DFT results

Crystal	System	Theory	Remark	Result
amorphous InGaZnO4 with 6.9 OH per nm²	N atom (bonded to 2 C and Ti; accepting an H bond from O; one of 3 alike) of intact adsorbed Ti(NMe2)4, coverage 0.86 per nm²	PBEsol ΔSCF on r2SCAN+rVV10 geometries	its lab check passed, but had no case like this; one small patch, and a learned potential made the glass; the surface is metastable, as it has a lower form	N 1s XPS peak position on a binding-energy scale zeroed at the adsorbate-free surface's vacuum level and calibrated with one measured line 402.62 eV
a-HfO$_{2}$/a-SiO$_{2}$ capacitor with TiN(001) top and bottom electrodes and an extra 1.7 O atoms per nm²	N atom (bonded to 6 Ti at 1.91 to 2.47 Å; 2.2 Å from the defect's centre; 1.8 Å into the electrode from the electrode's outer plane against the amorphous HfO2) at interstitial O (3.2 Å into the electrode from the electrode's outer plane against the amorphous HfO2) in a stack	PBEsol ΔSCF on r2SCAN geometries	atoms' shifts narrowly missed their lab check; one small model of the interface	N 1s XPS peak position in binding energy (E$_{F}$ = 0, calibrated to one measured peak) 396.94 eV; N 1s core-level shift (CLS) referenced to the mean binding energy within the electrode in the absence of the defect -0.46 eV; initial-state (IS) core-level shift ΔE$_{IS}$ of N 1s, with the mean binding energy inside the electrode of the defect-free system taken as zero -0.33 eV; final-state contribution to the N 1s core-level shift relative to the mean line inside the electrode without the defect -0.13 eV
gaseous bis(tert-butylimido)bis(dimethylamido)molybdenum (Mo(NtBu)2(NMe2)2)	N atom (bonded to C and Mo; one of 2 alike), isolated molecule	HSE06 ΔSCF on r2SCAN+rVV10 geometries	its lab check passed, but lacked some of these elements	N 1s photoelectron peak position on a vacuum-referenced binding-energy scale calibrated with one experimental line 402.20 eV; ΔBE(N 1s) vs. gas-phase NH$_{3}$ (reference N bonded to 3 H) -3.32 eV
amorphous HfO$_{2}$ with 6.7 OH groups/nm²	N atom (in C8H25N4Sn; bonded to 2 C and Sn) of reacted Sn(NMe2)4 (turned into C8H25N4Sn (with H from the slab, on Hf and O)), coverage 0.84 per nm²	HSE06 ΔSCF on r2SCAN+rVV10 geometries	its lab check passed, but had no case like this; one small patch, and a learned potential made the glass; other products may be lower	N 1s XPS peak position on a binding-energy scale zeroed at the adsorbate-free surface's vacuum level and calibrated with one measured line 402.58 eV